Calculated properties

We ran phonons alone in r2SCAN, at 300 K on CsCl-type ScAg and found that its r2SCAN electron mean free path at 300 K is 5.0 nm.

We ran DFT-r2SCAN on orthorhombic Pb3ZrTi2O9 (Pmm2) and found that its atomic volume is 14 Å³/atom.

When cubic Nb2MoOs (F-43m) is calculated with DFT-r2SCAN, the density is 12.11 g/cc, the energy above the lowest-energy combination of other phases is 163 meV per atom, the cohesive energy (E_coh) is 6.81 eV/atom and the density of states at the Fermi energy is 0.48 per eV per atom.

When monoclinic Rb2Sb3Te6 (C2/m) (wavelength: 633, thickness: 10) is calculated with r2SCAN+rVV10, for the best-conducting or the mean polarisation (remark: above a zero of ε1 at 0.59 eV that is too damped to count), the energy of the lowest-lying plasmon mode for the most conducting or the mean polarization is 6.27 eV.

We ran r2SCAN+rVV10 on stannite Cu2HgGeTe4 (I-42m) and found that its minimum Grüneisen parameter of zone-center modes above 50 cm⁻¹ is -0.42, its mode Grüneisen parameter of the highest-frequency zone-center phonon is 1.47, its pressure-induced shift rate of the highest-frequency Raman peak is 6.11 cm⁻¹ per GPa, its pressure coefficient of the highest zone-center phonon frequency is 6.11 cm⁻¹ per GPa, its maximum zone-center phonon frequency without the nonanalytic correction is 227 1/cm and its bulk modulus under hydrostatic pressure is 55 GPa.

We ran DFT-HSE06 on orthorhombic Cd2GeO4 (Pnma) and found that its calculated lowest direct bandgap is 3.11 eV, its density is 5.15 g/cc and its energy above the lowest-energy combination of other phases is 30 meV per atom. When Cd2GeO4 (olivine, Pnma) is measured, the density is 6.4 g/cm³ (direct density measurement).

When rhombohedral NaGdSe2 (R-3m) is calculated with DFT-HSE06, the HSE06 maximum zone-center phonon frequency without the non-analytical term correction is 187 1/cm, the band strength A of the most intense infrared absorption with the HSE06 hybrid functional is 615 km/mol per formula unit, the total IR intensity per unit volume (HSE06) is 8.74 km/mol per Å³, the strongest IR line intensity normalized to the sum of all IR intensities, calculated with HSE06 is 67 % and the ν (strongest IR line, HSE06) is 131 1/cm.

When rhombohedral LuBiS3 (R3c) (temperature: 300) is calculated with DFT-HSE06, the component of the lattice thermal conductivity tensor along c at 300 K (DFT-HSE06, BTE) is 2.17 W m⁻¹ K⁻¹.

When Nd4OS4Cl2 (Cmc21) is calculated with r2SCAN+rVV10, the atomic volume is 23 Å³/atom.

When rhombohedral TiW7 (R-3m) (spin-orbit: if heavy) is calculated with the bands' velocities (r2SCAN, with PBEsol's spin-orbit correction), the bare plasma frequency from the r2SCAN functional, after any correction for spin-orbit effects is 5.74 eV.

We ran r2SCAN's bands fitted to HSE06's (with spin-orbit coupling) on orthorhombic LaRhSe3 (Pnma) and found that its SOC-included HSE06 gap of the input bands is 0.65 eV.

We ran Boltzmann equation in r2SCAN on monoclinic Ag2MgGeO4 (Pc) (temperature: 300) and found that its average κL at 300 K (BTE, r2SCAN) is 0.77 W m⁻¹ K⁻¹, its minimum over directions of the lattice thermal conductivity κl at 300 K from r2SCAN Boltzmann transport is 0.67 W m⁻¹ K⁻¹, its κL anisotropy (max/min) at 300 K from the r²SCAN phonon BTE is 1.25, its mean phonon Γ/ω (r2SCAN, 300 K) is 7.3 % and its Wigner coherence term as a fraction of the total lattice thermal conductivity at 300 K (r2SCAN, Boltzmann transport) is 48.07 %.

We ran DFT-r2SCAN on cubic PtP3 (Im-3) and found that its elastic shear modulus is 76 GPa and its E-modulus is 194 GPa.

When Er2Ir3Sn5 (Cmc21) is calculated with r2SCAN with the coupling to phonons, the electronic heat capacity coefficient γel (r2SCAN functional) is 13.62 mJ/(mol K²).

We ran an optimally tuned hybrid (PBE-based, with a spin-orbit correction) on ZnBeTe2 (P-4m2) and found that its min. direct gap minus Eg (optimally tuned hybrid DFT) is 0.25 eV.

When rhombohedral Li2Cd2O3 (R-3m) (temperature: 300) is calculated with Boltzmann equation in r2SCAN, the average lattice thermal conductivity at 300 K (r2SCAN) is 5.3 W m⁻¹ K⁻¹, the minimum over directions of the lattice thermal conductivity κl at 300 K from r2SCAN Boltzmann transport is 4.27 W m⁻¹ K⁻¹, the κL anisotropy (max/min) at 300 K from the r²SCAN phonon BTE is 1.36, the mean phonon Γ/ω (r2SCAN, 300 K) is 4.3 % and the Wigner coherence term as a fraction of the total lattice thermal conductivity at 300 K (r2SCAN, Boltzmann transport) is 8.12 %.

We ran DFT-r2SCAN on orthorhombic Er3Tl (Pnma) (remark: 4f moments left out) and found that its net magnetization is 0.5 μ_B/atom.

When cubic Laves phase SrRh2 is calculated with DFT-r2SCAN, the formation energy is -0.3 eV/atom.

We ran DFT-r2SCAN on orthorhombic La2Pt3Ge (Pmm2) and found that its net magnetization is 0.0 μ_B/atom.

When tetragonal Tl2MnSnTe4(321) surface (I-42m) is calculated with DFT-r2SCAN (remark: may be polar), the specific surface energy is 0.3 J m⁻².

When monoclinic Sr2ErBiO6 (P2_1/c) is calculated with DFT-HSE06 (remark: 4f levels left out), the calculated E_gap is 3.8 eV.

We ran DFT-r2SCAN on Y3MgIn2 (P-3m1) and found that its ratio of the two largest principal plasma energies (smaller/larger) is 0.61, its integrated solar absorptance A_sol of an optically flat surface is 44 %, its luminous transmittance in daylight (10 nm film) is 21 %, its −Re(ε)/Im(ε) at a wavelength of 633 nm is 0.07, its reflectivity at 633 nm is 59 % and its reflectance difference between polarizations at 633 nm is 1 points.

We ran DFT-r2SCAN on monoclinic Ti5MoN6 (C2/m) and found that its net magnetization is 0.0 μ_B/atom.

When orthorhombic Sr3CaO4 (Cmmm) is calculated with DFT-r2SCAN, the formation energy is -3.0 eV/atom.

We ran Meep, on r2SCAN on tetragonal TaMn2Pt9 (P4/mmm) and found that its wire-grid extinction ratio (ER) at λ = 248 nm is 23.7 dB and its transmission of the wire grid at 248 nm is 51 %.

We ran a photodiode's simulation (drift-diffusion, with HSE06's gap and AMSET on r2SCAN's bands) on trigonal Li3TbP2 (P-3m1) and found that its saturation photocurrent density is 2732.0 A/cm².

When orthorhombic Hf3CdN (Cmcm) is calculated with DFT-r2SCAN, the atomic volume is 18 Å³/atom.

When the (013) surface of Ba2YCu2CoO7 (Pmmm) is calculated with DFT-r2SCAN, the work function is 4.4 eV.

We ran Boltzmann equation in the hybrid HSE06 on triclinic InP3O9 (P-1) (temperature: 300) and found that its direction-averaged lattice thermal conductivity κ_lat at 300 K from the HSE06 phonon BTE is 2.68 W m⁻¹ K⁻¹, its min. principal κL (300 K, BTE, HSE06) is 2.49 W m⁻¹ K⁻¹, its HSE06 Boltzmann-transport lattice thermal conductivity anisotropy (highest/lowest direction) at 300 K is 1.17, its mean relative phonon linewidth at 300 K (HSE06) is 2.3 % and its off-diagonal share of the phonon thermal conductivity at 300 K calculated with HSE06 is 12.5 %.

We ran DFT-r2SCAN on hexagonal ZrMoN (P-62m) and found that its density is 8.56 g/cc, its energy above the lowest-energy combination of other phases is 977 meV per atom, its cohesive energy (E_coh) is 5.70 eV/atom and its density of states at the Fermi energy is 0.35 per eV per atom.

When tetragonal Sr2IrO4 (I4/mmm) is calculated with r2SCAN+DMFT at 600 K with no U on the anions, the optical spectral weight ratio SW_DMFT/SW_band (0.5 eV cutoff) is 85 %, the light transmittance τv (10 nm film, DMFT) is 87 %, the solar absorptance αs of the smooth metallic surface (DMFT) is 74 %, the absorption coefficient at a wavelength of 633 nm from dynamical mean-field theory is 3.9 per μm, the DMFT reflectance at 633 nm is 11 % and the PM-phase bandgap Eg in the DMFT calculation of optical spectra is 0.0 eV. As measured, Sr2IrO4 (I41/acd) has a band gap of 0.62 eV (charge gap).

We ran DFT-r2SCAN on trigonal CdZn7O8 (P3m1) and found that its κ_lat along the a axis at 300 K from the phonon Boltzmann equation in r2SCAN is 14.53 W m⁻¹ K⁻¹, its phonon thermal conductivity along b at 300 K from r²SCAN Boltzmann transport calculations is 14.53 W m⁻¹ K⁻¹, its r2SCAN BTE lattice thermal conductivity along c at 300 K is 16.34 W m⁻¹ K⁻¹, its phonon mean free path at which the normalized cumulative κL reaches 0.5 (BTE with r2SCAN, T = 300 K) is 62.2 nm, its directionally averaged lattice thermal conductivity κl at 300 K for a monoisotopic composition (Peierls–Boltzmann equation, r2SCAN) is 16.36 W m⁻¹ K⁻¹ and its four-phonon contribution to the total scattering rate of heat-carrying phonons at 300 K (BTE, r2SCAN) is 11.0 %.